DFT results

Within r²SCAN+rVV10, trigonal SiO2(01-11) covered by cubic RuSi(100), coincidence cell 3 is found to have a work of separation of 1.13 J/m², a shortest distance across of 1.69 Å and an interface dipole of -0.536 eV.
cubic BaF2(110) covered by tetragonal AgAlS2(101) was studied in r²SCAN+rVV10, where its work of separation equals 0.824 J/m², its shortest distance across equals 1.71 Å and its interface dipole equals 2.23 eV.
Within r²SCAN+rVV10 with HSE06 band edges, Rh(111)/ZnO(10−10) (wurtzite structure) is found to have an electron barrier of 0.461 eV.
Within r²SCAN+rVV10, hexagonal Cd(10-11) covered by monoclinic TiO(20-1), coincidence cell 3 is found to have a work of separation of 1.45 J/m², a shortest distance across of 2.75 Å and a contact potential of -1.19 eV.
Sc3W on amorphous ZrO2 was studied in DFT-r2SCAN (remark: a learned potential made the glass; this method failed a lab check: effective work function on HfO₂), where its effective work function equals 3.60 eV.
Pt(111)/BaO-ended BaSnO3(001) (cubic perovskite structure) was studied in r²SCAN+rVV10 with HSE06 band edges, where its electron barrier equals 0.657 eV.
rhombohedral KSmS2(10-14) covered by cubic CoAl(110) was studied in r²SCAN+rVV10 (remark: this method failed a lab check: work of separation), where its work of separation equals 0.986 J/m².
Within DFT-r2SCAN, the Re impurity in Ni at T = 600 K is found to have a free energy of segregation to grain boundaries of -0.080 eV, a segregation energy at the deepest site of -0.128 eV and a volume added per dissolved atom of 4.38 Å³.
GaN with an amorphous Si0.9Sc0.1O1.95 overlayer was studied in DFT-r2SCAN (remark: a learned potential made the glass), where its insulator density equals 2.34 g/cm³ and its insulator's optical permittivity equals 2.26.
the Tl(0001)/ML ZrSe2 junction was studied in r²SCAN+rVV10 with HSE06 band edges (remark: this method failed a lab check: a barrier's change between two contacts, against spectra), where its electron barrier equals 0.209 eV and its hole barrier equals 0.833 eV.
Pt2Si on an InGaAs2(001) substrate was studied in DFT-r2SCAN, where its interface energy equals 0.905 J/m².
hexagonal TaS2(0001) covered by cubic Mo3Si(111) was studied in r²SCAN+rVV10, where its work of separation equals 2.79 J/m², its shortest distance across equals 2.46 Å and its contact potential equals -1.92 eV.
a hexagonal Mg(0001) contact to rhombohedral RbDyS2(0001), coincidence cell 2 was studied in r²SCAN+rVV10 with HSE06 band edges (remark: this method failed a lab check: a barrier's change between two metals on one substrate; 4f levels left out), where its electron barrier equals 2.85 eV and its hole barrier equals 0.289 eV.
Within r²SCAN+rVV10, F-43m AlP(100) on Fm-3m CaO(100) is found to have a work of separation of 1.47 J/m², a shortest distance across of 1.82 Å and an interface dipole of 2.81 eV.
tetragonal Ba2ZnN2(001) covered by zinc-blende BeTe(110), coincidence cell 2 was studied in r²SCAN+rVV10, where its work of separation equals 0.421 J/m², its shortest distance across equals 3.53 Å and its interface dipole equals 1.50 eV.
Within r²SCAN+rVV10, the V(110)/ML HfS2 junction (remark: the sheet didn't stay whole) is found to have a unrelaxed work of separation of 2.96 J/m², a spacing of 1.76 Å, a work function of the contact of 4.96 eV and a change of vacuum level on adding the sheet of 0.100 eV.
Within DFT-r2SCAN, La on amorphous Al2O3 (remark: a learned potential made the glass) is found to have a work function of the parted electrode of 2.75 eV.
rhombohedral RbLuS2(10-14) covered by cubic TiN(100) was studied in r²SCAN+rVV10 (remark: this method failed a lab check: work of separation), where its work of separation equals 0.720 J/m².
Within r²SCAN+rVV10, rhombohedral Ga2O3(0001) covered by orthorhombic V2C(010) (remark: this method failed a lab check: work of separation) is found to have a work of separation of 2.38 J/m².
Within r²SCAN+rVV10, tetragonal Si3Ge(112) [diamond structure (110)] covered by hexagonal Hf(0001) is found to have a shortest distance across of 2.56 Å and an interface dipole of -0.0625 eV.
The (211) surface of chalcopyrite BeSnAs2 [I-42d] was studied in r²SCAN+rVV10, where its surface energy equals 1.02 J/m².
Within r²SCAN+rVV10 with HSE06 band edges, I-42d CuGaSe2(110) on P-4m2 Si3Ge(112) [diamond structure (110)] is found to have a valence offset (film less substrate) of -0.570 eV and a conduction offset (film less substrate) of -0.0312 eV.
the junction between ZnxCd1−xSe (x = 0.375) and Zn0.25Cd0.1875Mg0.5625S0.375Se0.625, (001) orientation, at the in-plane lattice constant of InP was studied in HSE06 with spin–orbit coupling, where its electron barrier from the first layer into the second equals 0.645 eV, its hole barrier from the first layer into the second equals 0.584 eV, its computed first layer's gap equals 1.62 eV and its computed second layer's gap equals 2.85 eV.
Within r²SCAN+rVV10, P4/mmm CoPt(101) on Fm-3m PbPo(111) is found to have a shortest distance across of 2.73 Å and an interface dipole of 1.65 eV.
HfSSe on Mo0.75W0.25S2 was studied in r²SCAN+rVV10, where its binding energy equals 15.9 meV/Å², its spacing equals 3.40 Å and its interface dipole equals 0.0129 eV.
Ti3N2 [R-3c] was studied in DFT-r2SCAN, where its shear modulus equals 143 GPa and its Young's modulus equals 359 GPa.
Sr3(AsO4)2 [R-3m] was studied in DFT-r2SCAN, where its formation energy equals -2.52 eV per atom. Measurements on Sr3(AsO4)2 (R-3m) find a formation enthalpy of -3317.1 kJ/mol (298 K).
Au(001) on Ta2C(01−11) (anti-CdI2 structure) was studied in r²SCAN+rVV10, where its work of separation equals 3.33 J/m², its work of adhesion (at most twice the metal's surface energy) equals 2.79 J/m², its contact angle equals 0 degrees and its spacing equals 2.00 Å.
Within r²SCAN+rVV10, I4/mmm Ba4Sb2O(101) on R-3 ZnPtF6(01-12) is found to have a work of separation of 1.89 J/m², a shortest distance across of 2.21 Å and an interface dipole of -4.33 eV.
Within r²SCAN+rVV10, tetragonal YPO4(100) covered by face-centered cubic Ag(100), coincidence cell 2 is found to have a shortest distance across of 2.31 Å and an interface dipole of 0.0816 eV.
Mo(110)/TaN(11−20) (ε-TaN structure) was studied in r²SCAN+rVV10, where its work of separation equals 3.65 J/m², its work of adhesion (at most twice the metal's surface energy) equals 3.65 J/m², its contact angle equals 85.2 degrees and its spacing equals 1.84 Å.
Fm-3m MgO(100) on Pnma Li3PO4(101) was studied in r²SCAN+rVV10, where its work of separation equals 0.769 J/m², its shortest distance across equals 1.93 Å and its interface dipole equals -0.0737 eV.